First-principles data

compound, case, functional, remark, NQCC C_Q for ¹⁷O [MHz], electric field gradient asymmetry parameter
amorphous InGaZnO4, "O atom (bonded to 1 In and 2 Ga; 2.30 Å from the defect) at interstitial H (charge -1; as a hydroxyl; nearest metals Ga at 2.4 Å, Ga at 2.5 Å, Zn at 2.8 Å, Ga at 2.9 Å and Ga at 3.1 Å)", r2SCAN meta-GGA, "such values missed their lab check; a learned potential made the glass; metals trap two of the electrons, and in HSE06 such forms are almost never as stable as charge +1", 4.43, 0.19